Computed values

4H-silicon carbide in P6_3mc, No. 186, Ir_C, polytype 4H, cubic (k) C site, charge state +1, N_def = 1E20 cm^-3, direction-averaged, carrier scattering of phonons omitted | HSE06 (partly with r2SCAN force constants) + T-matrix and Boltzmann transport (remark: the same calculation in r2SCAN missed its lab check on dopants that give free carriers; from a small supercell, whose images affect the defect strongly) | lattice thermal conductivity at 300 K with defect scattering from the mass difference only 136 W/(m K)